DFT results

monoclinic ZrO2 [P21/c], N on O's site next to Sc on Zr's site, charge -1, spin 1/2, on the O site with 4 Zr at a mean 2.21 Å, about C1 symmetry, nucleus: Zr with 6 O at 2.09 to 2.25 Å and 1 N at 2.21 Å, 2.21 Å from the atom with the most spin; PBEsol on HSE06 geometries (remark: this charge is never the stable one; the isotropic part lacks core polarization); ⁹¹Zr anisotropic hyperfine coupling constant b (A∥ = a + 2b): 0.50 MHz